DFT results

HSE06 ΔSCF on r²SCAN+rVV10 geometries run on bare GaAs(110), surface As atom (bonded to 2 Ga and As; 1.0 Å above the adsorbate-free surface's top heavy atom) beside reacted SF6 (split into F3S (with no bond to the surface) and 3 × F (on Ga)), coverage 0.74 per nm² (remark: its lab check passed, but had no case like this; its calibration, in a metal, may not carry over; other products may be lower) finished: binding energy Eb of the arsenic 3d5/2 level with respect to the vacuum level of the surface without adsorbates (calibrated to one measured line) = 46.07 eV